First-principles data

Formula & Symmetry & Method & Result \\
\hline
hexagonal NaAgBrCl & P$\bar{6}$m2 & HSEsol & V/N 27.2 Å³/atom \\
Gd2ReB6 & Pmma & DFT (PBE) & V/N 11.0 Å³/atom \\
rhombohedral Ba$_{3}$Mn$_{2}$MoO$_{9}$ & R3m & r2SCAN+U & maximum on-site magnetic moment 4.09 μB; spontaneous magnetization 0.00 T; energy of the lowest non-ferromagnetic order relative to the ferromagnetic state -55 meV per magnetic atom \\
tetragonal Cs$_{2}$Cu$_{2}$TiS$_{4}$ & P4$_{2}$/mcm & HSEsol & calculated band gap 2.44 eV \\